Simulation summary

H_{i} in Al4GaCu7 (P-1) was studied in DFT (r2SCAN), where its binding energy of one added H atom equals -0.93 eV, its volume that one added H atom takes up equals 4.6 Å³ and its change of the cell's net moment with one H atom added equals 0.00 μB.
H_{i} in ZnMg11Sc (C2/m) was studied in DFT (r2SCAN), where its binding energy of one added H atom equals 0.18 eV, its volume that one added H atom takes up equals 1.1 Å³ and its change of the cell's net moment with one H atom added equals 0.00 μB.